Computed values

Electrons in CaAgP [P-62m] was studied in HSE06 with spin–orbit coupling, where its (PF/τ)_max (300 K) equals 0.97 ×10¹⁰ W/(m K² s), its (PF/τ)_max (600 K) equals 2.6 ×10¹⁰ W/(m K² s) and its (PF/τ)_max (900 K) equals 5.9 ×10¹⁰ W/(m K² s).